orthorhombic KWSbO6 (space group Ima2, orthorhombic), (011) face by r²SCAN (remark: may be polar) => E_surf 1.01 J m-2
C14 ZrFe2 (space group P63/mmc, hexagonal), (11-22) face by r²SCAN => E_surf 2.38 J m-2
Fe2Pt (space group I4/mmm), (101) surface by r²SCAN => E_surf 1.96 J m-2
Sb2O3 (space group Pccn), (110) surface by r²SCAN => E_surf 0.12 J m-2
As4S3 (space group Pnma), (430) surface by r²SCAN+rVV10 => E_surf 0.17 J m-2
NbGaGe (space group Fdd2), (101) surface by r²SCAN => E_surf 1.71 J m-2
tetragonal Ga4GeSb2Se (space group I-42m, tetragonal), (211) face by r²SCAN+rVV10 => E_surf 0.76 J m-2
orthorhombic Sb2Se3 (space group Pnma), (301) surface by r²SCAN+rVV10 => E_surf 0.26 J m-2
tetragonal Pd4Au4Cd (space group I4/mmm, tetragonal), (411) face by r²SCAN => E_surf 1.28 J m-2
monoclinic Ni4GeB (space group C2/c, monoclinic), (110) face, treated as non-magnetic by r²SCAN => E_surf 1.64 J m-2
TiB (space group Pnma), (101) surface by r²SCAN => E_surf 3.04 J m-2
tetragonal PdSe (space group P42/mbc, tetragonal), (100) face by r²SCAN => E_surf 0.70 J m-2
tetragonal ordered Mg0.25Cd0.25Zn0.5Se (space group I-42m, tetragonal), (103) face by r²SCAN => E_surf 0.55 J m-2
monoclinic Ta2BeSi (space group P21/m, monoclinic), (012) face by r²SCAN => E_surf 2.73 J m-2
Be2SnGeP4 (space group I-4), (110) surface by r²SCAN => E_surf 1.04 J m-2
tetragonal LiBeAs (space group P4/nmm, tetragonal), (001) face by r²SCAN+rVV10 => E_surf 0.49 J m-2
Fe2CoAl (space group Immm), (001) surface by r²SCAN => E_surf 2.34 J m-2
hexagonal BaRh3Sn2 (space group P6/mmm, hexagonal), (11-21) face by r²SCAN (remark: perhaps lowered by a distortion) => E_surf 1.15 J m-2
rhombohedral Bi8Se3 (space group R-3m, rhombohedral), (01-18) face by r²SCAN+rVV10 => E_surf 0.51 J m-2
orthorhombic V3N2 (space group Pmn21, orthorhombic), (120) face by r²SCAN => E_surf 2.46 J m-2
Co2AlGe (space group Fm-3m), (211) surface by r²SCAN => E_surf 1.91 J m-2
hexagonal CdS, (21-30) face by r²SCAN+rVV10 => E_surf 0.55 J m-2
monoclinic V8MoCr2 (space group C2/m, monoclinic), (100) face by r²SCAN => E_surf 2.73 J m-2
orthorhombic Hf6TcFe5 (space group Immm, orthorhombic), (123) face, treated as non-magnetic by r²SCAN => E_surf 2.72 J m-2
orthorhombic Ti3InO (space group Cmcm, orthorhombic), (131) face by r²SCAN => E_surf 1.73 J m-2
orthorhombic Fe3B, (210) face by r²SCAN => E_surf 2.86 J m-2
Al2SbP (space group I-42d), (110) surface by r²SCAN+rVV10 => E_surf 0.91 J m-2
monoclinic HfSnO4 (space group P2/c, monoclinic), (110) face by r²SCAN => E_surf 1.49 J m-2
Th2Ni2Pd (space group P4/mbm), (110) surface, no spin by r²SCAN => E_surf 1.51 J m-2
orthorhombic Ti10Al3Sb3 (space group Fmm2, orthorhombic), (111) face by r²SCAN => E_surf 1.73 J m-2
tetragonal ordered AlSb0.5As0.5 (space group I-42d, tetragonal), (211) face by r²SCAN+rVV10 => E_surf 0.94 J m-2
orthorhombic NiAl3 (space group Pnma, orthorhombic), (100) face, treated as non-magnetic by r²SCAN => E_surf 1.44 J m-2